The recoil ejection of ZnCl from the surface of a-InGaZnO4, initially bare, after adding HCl at 6.0 nm⁻² (single trajectory, 4.814 eV kick to the whole ZnCl group along the outward normal (1 Zn-O and 2 Zn-Cl surface bonds, Zn 1.76 Å below the topmost atom), 1.16 nm² cell at 0 K, fragment taken as the kicked atoms with the ligands they carried, less any lost on the way) was studied in r2SCAN molecular dynamics (remark: may be off, as the trajectory didn't conserve energy well; a learned potential made the glass), where its vertical rise of the escaping fragment at 181.3 fs equals 3.51 Å and its vertical rise of the escaping fragment at 245.8 fs equals 4.00 Å.
Within r2SCAN molecular dynamics, the recoil ejection of Hf from the surface of OH-covered amorphous HfO2 (6.7 nm⁻²) whose OH was then replaced by Br at 3.3 nm⁻² (kick along the outward normal to the Hf atom, which has 5 Hf-O and 2 Hf-Br bonds to the surface and lies 3.55 Å below the highest atom, 1.19 nm² cell at 0 K, one trajectory after a recoil of 22.43 eV, the departing fragment being the kicked atoms with any ligands that hung on them, less any that have broken away) (remark: may be off, as the trajectory didn't conserve energy well; a learned potential made the glass) is found to have a vertical rise of the escaping fragment at 11.8 fs of 0.57 Å, a vertical rise of the escaping fragment at 22.3 fs of 1.03 Å, a vertical rise of the escaping fragment at 35.8 fs of 1.55 Å, a vertical rise of the escaping fragment at 49.3 fs of 2.03 Å, a vertical rise of the escaping fragment at 64.64 fs of 2.53 Å and a vertical rise of the escaping fragment at 80.17 fs of 3.01 Å.
The recoil ejection of AlO from the surface of (110)-oriented aluminum with 1.1 × 10¹⁴ oxygen atoms/cm² added to its bare surface (collective kick of the AlO unit (shared ligands in) along the surface normal, outward, 6 Al–Al and 2 O–Al bonds to the surface, Al at −0.43 Å relative to the highest atom, 0.90 nm² cell, 0 K, one 6.105 eV trajectory, departing species = kicked atoms with ligands that went along, minus any shed) was studied in r2SCAN molecular dynamics, where its vertical rise of the escaping fragment at 9.97 fs equals 0.51 Å, its vertical rise of the escaping fragment at 20.9 fs equals 1.00 Å, its vertical rise of the escaping fragment at 34.32 fs equals 1.52 Å, its vertical rise of the escaping fragment at 50.14 fs equals 2.03 Å, its vertical rise of the escaping fragment at 64.28 fs equals 2.53 Å and its vertical rise of the escaping fragment at 80.74 fs equals 3.02 Å.
Within r2SCAN molecular dynamics, the recoil ejection of ZrF from the surface of originally bare monoclinic ZrO2(-111) on which O has been replaced by 2 F at 10.5 per nm² (single trajectory, E_recoil = 19.78 eV, ZrF with its bridging ligands kicked collectively along the outward normal, 3 Zr–O + 4 Zr–F + 1 F–Zr bonds to the surface, Zr depth 4.33 Å below the top atom, cell area 1.33 nm², 0 K, leaving fragment = kicked atoms + ligands still attached − any lost) (remark: may be off, as the trajectory didn't conserve energy well) is found to have a vertical rise of the escaping fragment at 84.69 fs of 3.54 Å, a vertical rise of the escaping fragment at 101.42 fs of 4.03 Å, a vertical rise of the escaping fragment at 123.56 fs of 4.50 Å, a vertical rise of the escaping fragment at 160.08 fs of 5.02 Å, a vertical rise of the escaping fragment at 193.18 fs of 5.50 Å and a vertical rise of the escaping fragment at 231.7 fs of 6.01 Å.